Computed values

Task: estimate the PBE result for the (100) surface plane of CaMg (Cmmm) (t_film = 3.9 Å).
Answer: mean distance to the nearest neighbour 3.340 Å, distance between the film's outermost nuclei 2.720 Å and shortest distance between two atoms 3.136 Å

Task: estimate the PBEsol result for a two-dimensional (2D) nanosheet of NbWTeS₃.
Answer: mean distance to the nearest neighbour 2.467 Å, height between the outermost atoms 3.604 Å, lattice constant a 3.201 Å, lattice constant b 5.747 Å, mean distance from S to its 3 nearest neighbours 2.418 Å and mean distance from Te to its 3 nearest neighbours 2.808 Å

Q: What does PBEsol give for the (11-20) surface plane of ordered In₀.₈Ga₀.₂P₀.₆As₀.₄ (R3m) (t_film = 6.2 Å)?
A: The mean distance to the nearest neighbour is 2.508 Å, the distance between the film's outermost nuclei is 4.885 Å and the shortest distance between two atoms is 2.354 Å.

Q: What does PBEsol give for the (10-10) surface plane of HfMnGe (P-62m) (t_film = 17.0 Å)?
A: The mean distance to the nearest neighbour is 2.542 Å, the distance between the film's outermost nuclei is 15.51 Å and the shortest distance between two atoms is 2.396 Å.

Q: What does PBE give for the (100) surface of ZrTiN2 (Pmmn) (7.7 Å film)?
A: The mean distance to the nearest neighbour is 2.074 Å, the distance between the film's outermost nuclei is 6.278 Å and the shortest distance between two atoms is 1.979 Å.

Q: What does r²SCAN give for the (10-11) surface plane of AlB2-type NbB₂ (P6/mmm) (t_film = 4.2 Å)?
A: The mean distance to the nearest neighbour is 1.906 Å, the distance between the film's outermost nuclei is 2.659 Å and the shortest distance between two atoms is 1.696 Å.

Task: estimate the PBEsol result for the (111) surface of Cu3Ni (Pm-3m) (6.1 Å film).
Answer: mean distance to the nearest neighbour 2.477 Å, distance between the film's outermost nuclei 4.066 Å and shortest distance between two atoms 2.456 Å

Task: estimate the PBEsol result for the (001) surface of rock-salt InN (Fm-3m) (9.3 Å film).
Answer: mean distance to the nearest neighbour 2.301 Å, distance between the film's outermost nuclei 6.935 Å and shortest distance between two atoms 2.298 Å

Q: What does PBEsol give for a sheet of Bi3SbSeSTe4?
A: The mean distance to the nearest neighbour is 2.937 Å, the height between the outermost atoms is 7.457 Å, the lattice constant a is 4.210 Å, the lattice constant b is 7.310 Å, the mean distance from Se to its 3 nearest neighbours is 3.068 Å and the mean distance from S to its 3 nearest neighbours is 2.706 Å.

Q: What does PBE+D3(BJ) give for a two-dimensional (2D) nanosheet of ScVTe₁₀ (Amm2) (2 monolayers)?
A: The mean distance to the nearest neighbour is 2.830 Å, the height between the outermost atoms is 12.37 Å and the mean spacing of the layers is 7.171 Å.

Task: estimate the PBE result for the (11-20) surface of In3P2As (P3m1) (8.5 Å film).
Answer: mean distance to the nearest neighbour 2.569 Å, distance between the film's outermost nuclei 7.170 Å and shortest distance between two atoms 2.539 Å

Task: estimate the PBEsol result for a (101) thin film of CaCo₂As₂ (around 7 Å in thickness, indices relative to the ordered structure's axes, outermost As exchanged for P).
Answer: mean distance to the nearest neighbour 2.318 Å, height between the outermost atoms 6.122 Å and distance from a replaced site to the nearest atom of the rest of the film 2.112 Å

Task: estimate the PBE+D3(BJ) result for a two-dimensional (2D) nanosheet of NaSbSeTe (Pmn2₁) (2 monolayers).
Answer: mean distance to the nearest neighbour 2.763 Å, height between the outermost atoms 21.97 Å and mean spacing of the layers 12.46 Å

Q: What does PBE give for the (11-20) surface of 2H-AgCoO2 (P63/mmc) (5.8 Å film)?
A: The mean distance to the nearest neighbour is 1.915 Å, the distance between the film's outermost nuclei is 4.261 Å and the shortest distance between two atoms is 1.828 Å.

Q: What does PBEsol give for the (100) surface plane of ordered Sn₀.₅Si₀.₅O₂ (I-4) (t_film = 10.5 Å)?
A: The mean distance to the nearest neighbour is 1.701 Å, the distance between the film's outermost nuclei is 7.098 Å and the shortest distance between two atoms is 1.618 Å.

Task: estimate the r²SCAN result for the (11-20) surface plane of ordered Zn₀.₅Hg₀.₅Se₀.₅Te₀.₅ (R3m) (t_film = 8.6 Å).
Answer: mean distance to the nearest neighbour 2.547 Å, distance between the film's outermost nuclei 7.583 Å and shortest distance between two atoms 2.425 Å

Task: estimate the PBEsol result for a (110) film of BaS (about 11 Å thick, with Pb for the outermost Ba).
Answer: mean distance to the nearest neighbour 2.970 Å, height between the outermost atoms 8.541 Å and distance from a replaced site to the nearest atom of the rest of the film 2.865 Å

Q: What does PBE give for the (100) surface plane of YNbO₄ (P2₁) (t_film = 15.6 Å)?
A: The mean distance to the nearest neighbour is 2.003 Å, the distance between the film's outermost nuclei is 14.92 Å and the shortest distance between two atoms is 1.825 Å.

Q: What does PBEsol give for the (100) surface plane of PtCuAl₄ (I422) (t_film = 12.2 Å)?
A: The mean distance to the nearest neighbour is 2.512 Å, the distance between the film's outermost nuclei is 10.70 Å and the shortest distance between two atoms is 2.470 Å.

Task: estimate the PBE result for a (11-20) thin film of InAl₂N₃ (around 10 Å in thickness, indices relative to the ordered structure's axes, outermost In exchanged for Ga).
Answer: mean distance to the nearest neighbour 1.902 Å, height between the outermost atoms 8.581 Å and distance from a replaced site to the nearest atom of the rest of the film 1.870 Å

Q: What does PBEsol give for the (100) surface plane of MgNi₂P (Pnma) (t_film = 6.4 Å)?
A: The mean distance to the nearest neighbour is 2.295 Å, the distance between the film's outermost nuclei is 5.759 Å and the shortest distance between two atoms is 2.192 Å.

Q: What does LDA give for the (11-20) surface of InGaAsSb (P3m1) (4.3 Å film)?
A: The mean distance to the nearest neighbour is 2.484 Å, the distance between the film's outermost nuclei is 3.120 Å and the shortest distance between two atoms is 2.382 Å.

Q: What does PBE give for the (110) surface plane of RuNi₂Si₆ (Immm) (t_film = 12.7 Å)?
A: The mean distance to the nearest neighbour is 2.331 Å, the distance between the film's outermost nuclei is 10.74 Å and the shortest distance between two atoms is 2.304 Å.

Q: What does PBEsol give for the (001) surface plane of gamma-TaNO (t_film = 6.4 Å)?
A: The mean distance to the nearest neighbour is 1.931 Å, the distance between the film's outermost nuclei is 4.717 Å and the shortest distance between two atoms is 1.870 Å.